Simulation summary

spinel ZnRh₂O₄; PBE; mass per unit volume: 6.959 g/cc; average nearest-neighbor distance ⟨dNN⟩: 2.039 angstrom; cell parameter a: 8.617 angstrom; average distance between Zn and its 4 nearest neighbours: 2.029 angstrom [experiment: a = 8.537 Å (spinel)]
Y2Sc3InN6 in Pm; PBE; cell parameter a: 6.625 angstrom; unit-cell parameter b: 4.722 angstrom; c-axis lattice parameter: 6.641 angstrom
monoclinic Pd₂Se₃S in P2₁, I at the S position, substituted fraction x = 1/4; LDA (remark: doubtful: it includes the strain energy of another functional's geometry); substitution energy: 0.48 eV
cubic Cd₄SeS₃ in P4̄3m; PBEsol; mass per unit volume: 5.060 g/cc; average nearest-neighbor distance ⟨dNN⟩: 2.544 angstrom; cell parameter a: 5.897 angstrom; average distance between Se and its 4 nearest neighbours: 2.615 angstrom; average distance between S and its 4 nearest neighbours: 2.533 angstrom
PtPdSe₂Te₂, two-dimensional crystal; r2SCAN; cell parameter a: 5.871 angstrom; unit-cell parameter b: 6.120 angstrom; average nearest-neighbor distance ⟨dNN⟩: 2.500 angstrom; out-of-plane distance between the outermost atoms: 1.617 angstrom; average distance between Te and its 3 nearest neighbours: 2.584 angstrom
cubic Cu₂O in Pn3̄m, neutral Cu monovacancy, periodic cell with 24 atoms; PBE+D3(BJ); calculated energy gap between occupied and unoccupied states: 0.000 eV
tetragonal In₂Te₅ in I4/m; PBE+D3(BJ); single-crystal elastic constant C44: 13.55 GPa; νH: 0.206; polycrystalline longitudinal elastic wave velocity vl: 2.714 km s⁻¹; speed of sound (shear waves, polycrystal): 1.651 km s⁻¹; elastic Debye temperature θD: 167.6 K
monoclinic MgAl₅ in C2/m, (010) facet, film thickness 4.4 Å; PBEsol; average nearest-neighbor distance ⟨dNN⟩: 2.812 angstrom; separation of the film's two opposite outermost atomic planes: 3.218 angstrom; min. internuclear distance: 2.768 angstrom
BiSbSeTe2 in P21/m, As substituting for Te (next to 2 Bi and 1 Sb), 12.5% As; PBE+D3(BJ); cell parameter a: 7.268 angstrom; unit-cell parameter b: 4.200 angstrom; c-axis lattice parameter: 10.06 angstrom; ⟨dNN⟩ (dopant site, 3-fold coordination): 2.807 angstrom; per-atom volume change ΔV/V0: -3.058 %
orthorhombic SrAg₂ in Imma, (110) facet, film thickness 6.0 Å; MACE-MPA-0 (machine-learned potential); surface energy per unit area: 0.64 J m-2
NaCl-type YbS, (001) facet, film thickness 17.0 Å; r2SCAN; surface energy per unit area: 0.66 J m-2
B1 CaSe, (110) facet, film thickness 4.2 Å; PBE; calculated band-gap energy: 2.52 eV [experiment: bulk CaSe (NaCl type, Fm-3m): band gap = 3.85 eV (single crystal, 2 K, indirect, X conduction band to Gamma valence band)]